Simulation summary

compound  symmetry  system  experiment  method  remark  result
corundum-type In2O3  R-3c  -  a = 5.478, c = 14.51 Å (rhombohedral), density 7.31 g/cm³ (rhombohedral)  PBE  -  lattice constant a 5.581 Å; lattice constant c 14.77 Å; density 6.945 g/cm³; mean distance to the nearest neighbour 2.158 Å; shortest distance between two atoms 2.158 Å
Ti₃Al  P6₃/mmc, No. 194  aluminum-site indium (In_Al), substitution level 1/6  -  r2SCAN  -  calculated gap between filled and empty levels 0.000 eV
AlSe  C2/m, No. 12  neutral selenium self-interstitial (Seᵢ), supercell of 36 atoms  -  r2SCAN+D3(BJ)  -  largest shift of a host atom 1.145 Å
In3P2As  Imm2  (010) surface, 12.8 Å film  -  MS2  doubtful: it includes the strain energy of another functional's geometry  surface energy 0.68 J/m2